Calculated properties

r2SCAN+U gives Ca2VO4 [P21/c] (remark: the magnetic order is undecided) a maximum magnetic moment on an individual atom of 0.69 μB, a magnetisation μ0M of 0.13 T and a magnetic energy difference ΔE = E_other − EFM (lowest-energy other order) of 0.0 meV per magnetic atom. r2SCAN+U gives MoO5S [P-1] a magnetic moment of 0.00 μ_B/atom. r2SCAN+U predicts that NiTa2O6 [P321] has a bulk modulus K of 226 GPa. DD-r2SCANH with spin-orbit coupling predicts that SnGeO4 [P21/c] has a difference between the lowest direct and fundamental band gaps (E_dir − Eg) in DD-r2SCANH of 0.00 eV. r2SCAN gives WCrSrBaO6 [F-43m] a bulk modulus K of 181 GPa. r2SCAN+rVV10, from the optical spectrum predicts that BiY2Te4 [Imma] has a plasma frequency of the Drude term of 4.33 eV. As measured, SnCdP2 (I-42d) has a band gap of 1.17 eV (chalcopyrite, direct, lowest interband transition A). HSE06 predicts that SnCdP2 chalcopyrite has a calculated smallest direct gap of 1.20 eV. r2SCAN predicts that AlPt4Li3 [Im-3m] has a formation enthalpy of -0.79 eV/atom. r2SCAN predicts that AlGaO3 [Pna21] has a V/N of 9.5 A^3/atom. HSEsol gives Al2Os [Fddd] a magnetic moment of 0.00 μ_B/atom. HSE06 predicts that Sn2Au3Ge3As6 [I-43m] has a calculated smallest direct gap of 0.26 eV. r2SCAN gives Be4SbO7 [F-43m] a magnetic moment of 0.08 μ_B/atom.